We ran r2SCAN+rVV10 on O<sub>5</sub>Te<sub>2</sub> in P2<sub>1</sub> and found that its formation enthalpy is -1.1 eV per atom.
We ran r²SCAN on MgPr<sub>2</sub>Si<sub>2</sub> in P4/mbm (remark: 4f levels left out) and found that its computed band gap is 0.0 eV.
We ran r2SCAN+rVV10, against HSE06's band edges on S<sub>i</sub> in AgGaMg<sub>2</sub>Te<sub>4</sub> in I-42m and found that its E<sub>C</sub> − E<sub>D</sub> is 1.96 eV, its defect acceptor level above the valence band edge is 1.77 eV and its deepest defect energy level (above the VBM or below the CBM, whichever is closer) is 0.41 eV.
When AlCu<sub>5</sub>(0001) in P-62m is calculated with r²SCAN (remark: on the Cu side of (0001), next to Cu), the dissociative adsorption barrier of gas-phase H<sub>2</sub> (r2SCAN) is 0.35 eV, the TS energy for H<sub>2</sub> bond scission calculated with the r2SCAN meta-GGA is 0.35 eV and the E<sub>FS</sub>(H<sub>2</sub> dissociation, adjacent fragments, r²SCAN) is -0.42 eV.